rev-vdW-DF2 predicts that SiFI(ads) → SiI(ads) + F(ads) on HfSi(210) (Si termination, b < c < a setting) (remark: this method missed its lab check) has an activation barrier from the adsorbed reactant of 0.27 eV.
RPBE//rev-vdW-DF2 gives the reaction Cu(acac)2(g) + CH3CH2OH(g) → Cu(s) + 2 Hacac(g) + CH3CHO(g) (Hacac: acetylacetone (enol), acac: acetylacetonate) (remark: this method missed its lab check, putting depositions too far uphill) an electronic reaction energy of -0.41 eV, a reaction free energy with each gas at 1 bar (200 °C) of -1.36 eV, a reaction free energy with each gas at 1 bar (300 °C) of -1.53 eV and a reaction free energy with each gas at 1 bar (400 °C) of -1.69 eV.
r²SCAN-D4//ωB97X-D3(BJ) gives the gas-phase ligand exchange Mo(CH2CHCH2)Cp(CO)2 + AlI3 → MoCpI(CO)2 + Al(CH2CHCH2)I2 (remark: not checked against measurements) a reaction enthalpy at 298 K of 123.7 kJ/mol.
DFT-HSE06 gives the F_C-Ge_Si complex in 4H-SiC (space group P6_3mc) (4H polytype, charge 0, spin 1/2, on the hexagonal site of Si and the quasi-cubic site of C, about C1 symmetry, nucleus: C with 4 Si at 1.83 to 1.89 Å, 1.83 Å from the atom with the most spin) a principal ¹³C hyperfine value (smallest in size) of 22.3 MHz, a principal ¹³C hyperfine value (middle in size) of 22.6 MHz, a principal ¹³C hyperfine value (largest in size) of 29.2 MHz and a core-polarization part of the isotropic ¹³C hyperfine coupling of -0.10 MHz.
r²SCAN+rVV10 on r²SCAN geometries predicts that Mn_i in CDO (SiCOH), CH3/Si = 2/3 (+2 charge state, Fermi level at the middle of the gap, averaged over supercells using the most stable site in each) (remark: not checked against measurements; the glass is a bond-switching model) has a solution energy (against bulk Mn) of 2.37 eV and a solution energy (against a free Mn atom) of -1.08 eV.
DFT-r2SCAN predicts that an unsupported 1.75-nm-thick nanosheet with (100) faces, made of CoSi (space group P2_13) (film of 32 atomic layers, two mixed Co/Si surfaces cut 0.87 Å above the underlying Co/Si layer, top surface covered with an ordered hydrogen adlayer of 5.2 atoms nm⁻²) (remark: magnetic here, unlike the bulk, perhaps spuriously) has a height of H above the film's highest atom of 1.12 Å, a shortest distance from adsorbed H to Si of 1.66 Å and a shortest distance from adsorbed H to Co of 1.68 Å.
PBEsol on HSE06 geometries gives Ta on Zr's site next to Y on Zr's site in monoclinic ZrO2 (space group P21/c) (charge -1, spin 1/2, about C1 symmetry, nucleus: Zr with 7 O at 2.01 to 2.31 Å, 3.93 Å from the atom with the most spin) a net spin on the atom (in its Voronoi cell) of 0.043 electrons.
LAK on r²SCAN geometries gives a Zn atom (bonded to 5 O at 1.95 to 2.16 Å) in a-In–Ga–Zn–O with cation ratio In:Ga:Zn = 2:1:3 (sample 4, generated by quenching, no defect introduced) (remark: such values missed their lab check; a learned potential made the glass) a quadrupole coupling C_Q of ⁶⁷Zn of 10.2 MHz.